hexagonal H$_4$NF [P6$_3$mc, no. 186], neutral fluorine vacancy ($\mathrm{V_{F}}$), calculated in a cell of 36 atoms by r²SCAN => calculated widest DOS gap near the Fermi level E$_F$ 5.155 eV, calculated energy gap between occupied and unoccupied states 0.361 eV
orthorhombic ordered Na$_{0.5}$Li$_{0.5}$CrF$_4$ [Immm, no. 71], cobalt on the chromium site ($\mathrm{Co_{Cr}}$), substitution level 1/6 by PBEsol => a-axis length 6.078 Å, unit-cell edge length b 6.550 Å, cell parameter along the c axis 7.124 Å, average bond length at the dopant site (6 nearest neighbors) 1.995 Å, relative change in volume per atom -0.134 %
wurtzite AlN [P63mc], (10-10) surface, 10.8 Å film by r²SCAN => IP 5.80 eV; vs measured: AlN (P63mc): ionisation energy = 9.5 eV (air-exposed epitaxial film, unchanged after sputter and anneal, synchrotron ARUPS)
monoclinic ZrMoSe$_2$Te$_2$ [Pm, no. 6], sheet, 2L by r²SCAN => vacuum work function 4.98 eV
rhombohedral PbSiGe$_2$(11-20) [R3m, no. 160], 6.2 Å thick film by PBEsol => density of states N(E) averaged over approximately E$_F$ ± 0.2 eV 0.437 states/eV per atom
monoclinic Mg$_4$Ni$_3$(110) [C2/m, no. 12], 11.4 Å thick film by PBEsol => vacuum work function 3.65 eV
CrS2 [I-42d] by LDA => magnetic moment 0.57 μB per atom
orthorhombic WCr$_2$Si$_6$(001) [C222, no. 21], 19.2 Å thick film by PBEsol (remark: doubtful) => surface energy σ 2.13 J m-2
trigonal TiSeTe [P3m1, no. 156], sheet, 5L by LDA => density of states N(E) averaged over approximately E$_F$ ± 0.2 eV 0.433 states/eV per atom
beta-Si$_3$N$_4$ [P6$_3$/m, no. 176], neutral silicon interstitial ($\mathrm{Si_{i}}$), 28-atom cell, Si-rich growth conditions by PBEsol => formation enthalpy 5.94 eV
tetragonal ordered PbZr$_{0.5}$Ti$_{0.5}$O$_3$ [P4mm, no. 99], fluorine on the oxygen site ($\mathrm{F_{O}}$) (next to 1 Zr), substitution level 1/18 by r2SCAN+rVV10 (remark: doubtful: it includes the strain energy of another functional's geometry) => ΔE$_{sub}$ 0.42 eV
hexagonal BN [P-6m2, no. 187], neutral boron vacancy ($\mathrm{V_{B}}$) (site 1 of 2), calculated in a cell of 36 atoms by r2SCAN+rVV10 => net spin magnetization integrated over the cell 2.999 Bohr magnetons, max. atomic spin moment m$_s$ 0.592 Bohr magnetons